Calculated properties

Task: estimate the PET-OMat-S (machine-learned potential) result for the (100) face of Pd1 Si2 Sr1 Zn1 [I-4m2] (6.4 Å thick film).
Answer: specific surface energy 0.9 J/m²

Task: estimate the LDA result for the (100) face of orthorhombic ruthenium diboride (10.0 Å thick film) (remark: doubtful: it includes the strain energy of another functional's geometry).
Answer: specific surface energy 3.0 J/m²

In the lab, Al2O3 (phase not stated) shows a mean surface energy of 0.905 J/m² (polycrystal).
Q: What does MACE-MPA-0 (machine-learned potential) give for the (100) face of θ-alumina [C2/m] (5.7 Å thick film)?
A: The specific surface energy is 0.6 J/m².

Task: estimate the r²SCAN+rVV10 result for the (010) surface of NbWGe2Si2 [Cm] (9.8 Å film) (remark: doubtful: it includes the strain energy of another functional's geometry).
Answer: specific surface energy 2.6 J/m²

Task: estimate the r2SCAN result for the (010) face of ordered Ge0.5Si0.5O2 [P21/c] (8.7 Å thick film) (remark: doubtful: it includes the strain energy of another functional's geometry).
Answer: specific surface energy 1.3 J/m²

Q: What does MACE-MPA-0+D3(BJ) (machine-learned potential) give for the (100) face of Bi2 O1 Sr4 [I4/mmm] (5.1 Å thick film)?
A: The specific surface energy is 0.7 J/m².

Q: What does PBEsol give for the (10-10) face of wurtzite boron phosphide (5.5 Å thick film)?
A: The specific surface energy is 1.6 J/m².

Q: What does PET-OMat-S (machine-learned potential) give for the (110) face of L10 CoNi (10.3 Å thick film)?
A: The specific surface energy is 2.5 J/m².

Task: estimate the PBE result for the (11-20) face of ordered ZnSe0.5Te0.5 [P3m1] (4.2 Å thick film).
Answer: specific surface energy 0.2 J/m²

Task: estimate the PET-OMAD-S (machine-learned potential) result for the (0001) face of In3 Ni2 [P-3m1] (16.1 Å thick film).
Answer: specific surface energy 1.2 J/m²

Q: What does SevenNet-l3i5 (machine-learned potential) give for the (11-20) face of Al3 Cu1 Ir1 [P3m1] (4.2 Å thick film)?
A: The specific surface energy is 1.4 J/m².

Task: estimate the PET-OMat-S (machine-learned potential) result for the (11-20) surface of HfTaN2 [P-6m2] (7.6 Å film).
Answer: specific surface energy 2.1 J/m²

Q: What does CHGNet 0.3.0 (machine-learned potential) give for the (010) face of Mo2 W1 [Fmmm] (8.9 Å thick film)?
A: The specific surface energy is 2.0 J/m².

Q: What does PET-OMat-S (machine-learned potential) give for the (001) face of S-phase MgCuAl2 (3.5 Å thick film)?
A: The specific surface energy is 1.4 J/m².

Q: What does MACE-MPA-0 (machine-learned potential) give for the (100) face of C1 N1 Nb2 [Imm2] (9.0 Å thick film)?
A: The specific surface energy is 2.1 J/m².

Q: What does CHGNet 0.3.0 (machine-learned potential) give for the (10-10) face of ordered Hf0.5Zr0.5N [R-3m] (4.6 Å thick film)?
A: The specific surface energy is 1.4 J/m².

Q: What does PBEsol give for the (10-10) face of wurtzite aluminum nitride [P63mc] (10.8 Å thick film) (remark: doubtful: it includes the strain energy of another functional's geometry)?
A: The specific surface energy is 2.3 J/m².

Task: estimate the MACE-MPA-0 (machine-learned potential) result for the (010) surface of Sn3SeTe2 [C2/m] (13.1 Å film).
Answer: specific surface energy 0.2 J/m²

Task: estimate the r2SCAN result for the (11-20) surface of InBNSb [P3m1] (3.6 Å film) (remark: doubtful: it includes the strain energy of another functional's geometry).
Answer: specific surface energy 0.3 J/m²

Task: estimate the PBEsol result for the (110) face of B2 LuAu [Pm-3m] (14.8 Å thick film).
Answer: specific surface energy 1.2 J/m²

Task: estimate the PBE result for the (100) face of HfO2 (hafnium oxide) [C2/m] (6.3 Å thick film).
Answer: specific surface energy 1.6 J/m²

Q: What does r2SCAN give for the (100) face of Rh2 Sn1 V1 [I4/mmm] (4.0 Å thick film) (remark: doubtful: it includes the strain energy of another functional's geometry)?
A: The specific surface energy is 1.8 J/m².

Task: estimate the r2SCAN result for the (11-20) face of CuPt-ordered InP0.5As0.5 (8.4 Å thick film).
Answer: specific surface energy 0.6 J/m²

Q: What does MACE-MPA-0+D3(BJ) (machine-learned potential) give for the (010) face of As1 Ga3 P2 [Imm2] (11.7 Å thick film)?
A: The specific surface energy is 1.0 J/m².

Q: What does revPBE give for the (11-20) face of NaBiS2 (sodium bismuth sulfide) [R-3m] (4.1 Å thick film) (remark: doubtful: it includes the strain energy of another functional's geometry)?
A: The specific surface energy is 0.2 J/m².

Task: estimate the r2SCAN result for the (10-10) face of Fe2P-type Pt2Ge [P-62m] (11.8 Å thick film) (remark: doubtful: it includes the strain energy of another functional's geometry).
Answer: specific surface energy 1.4 J/m²

Q: What does PBE give for the (10-10) face of wurtzite cadmium selenide [P63mc] (7.5 Å thick film) (remark: doubtful: it includes the strain energy of another functional's geometry)?
A: The specific surface energy is 0.2 J/m².

Q: What does PET-OMAD-S (machine-learned potential) give for the (11-20) face of C1 Hf1 N1 Nb1 [R3m] (7.9 Å thick film)?
A: The specific surface energy is 3.1 J/m².

Task: estimate the PET-OMAD-S (machine-learned potential) result for the (11-20) face of Ag1 Cu2 [P-3m1] (4.0 Å thick film).
Answer: specific surface energy 1.5 J/m²

Task: estimate the PBE result for the (111) face of CaF2-type cobalt disilicide (15.3 Å thick film) (remark: doubtful: it includes the strain energy of another functional's geometry).
Answer: specific surface energy 1.5 J/m²

Q: What does PET-OMat-S (machine-learned potential) give for the (110) surface of Co2Ag [I4/mmm] (3.8 Å film)?
A: The specific surface energy is 1.6 J/m².

Q: What does LDA give for the (111) surface of L12 AlFe3 [Pm-3m] (8.3 Å film) (remark: doubtful: it includes the strain energy of another functional's geometry)?
A: The specific surface energy is 2.5 J/m².